Simulation summary

monoclinic Co2PdTa4Se12 in C2/m, (20-1) facet, spin-paired calculation | r²SCAN+rVV10 | electron work function 5.29 eV
monoclinic In3Sn in C2/m, (100) facet | RPBE | electron work function 3.73 eV
tetragonal PtGa in P4/mmm, (112) facet | r²SCAN | electron work function 4.66 eV
Cr3Si-type Nb3Os, (321) facet | r²SCAN | electron work function 3.81 eV
tetragonal Ta2PtBe2 in P4/mbm, (201) facet | r²SCAN | electron work function 4.66 eV
HfPtSi in Pnma, (101) surface | r²SCAN | electron work function 3.95 eV
orthorhombic Fe5Pt in Cmmm, (100) facet | r²SCAN | electron work function 4.83 eV
monoclinic Gd2PdAl3 in P2_1/m, (10-1) facet | r²SCAN | electron work function 3.20 eV